| Crystal | Space group | Case | Functional | Remark | Calculated energy band gap [eV] |
|---|---|---|---|---|---|
| SrHf$_x$Sn$_{1-x}$O$_3$ (x = 0.375) | I4/mcm | random solid solution | HSE06 | The cell didn't keep the structure that is given, since the atoms of one kind of site moved 0.32 Å together, so its values are those of a distorted form | 4.6 |